With HISS, we obtain for a substitutional Bi impurity at the Te site (site 1 of 2) in ordered LiInS$_{0.5}$Te$_{1.5}$ in C2 (on 1 of 12 sublattice sites) a calculated widest gap near the Fermi level of 1.345 eV, a calculated gap between filled and empty levels of 1.345 eV, a net spin moment of the cell of 1 μB and a largest spin moment on one atom of 0.403 μB.

Calculations on a neutral Ga-on-Al antisite (site 4 of 5) in GaAl$_5$P$_2$As$_4$ in P3m1 (periodic cell with 48 atoms) with r²SCAN yield a calculated widest gap near the Fermi level of 1.673 eV and a calculated gap between filled and empty levels of 1.673 eV.

Calculations on a neutral Zn vacancy defect in ordered Cd$_{0.5}$Zn$_{0.5}$I$_2$ in P$\bar{4}$m2 (periodic cell with 24 atoms) with HSE06+D3(BJ) yield a calculated widest gap near the Fermi level of 1.630 eV and a calculated gap between filled and empty levels of 1.440 eV.

Calculations on a substitutional Cu impurity at the Si site in andalusite (Al$_2$SiO$_5$) (on 1 of 4 sublattice sites) with HSE06 yield a calculated widest gap near the Fermi level of 3.948 eV, a calculated gap between filled and empty levels of 1.778 eV, a net spin moment of the cell of 3 μB and a largest spin moment on one atom of 1.158 μB. When undoped Al2SiO5 (andalusite, Pnnm) is measured, the band gap is 9.2 eV (300 K, normal-incidence specular reflectance).